DFT results

* TaSi$_2$P$_4$ (P6$_3$/mmc): DFT-r2SCAN magnetic moment 0.0 Bohr magnetons per atom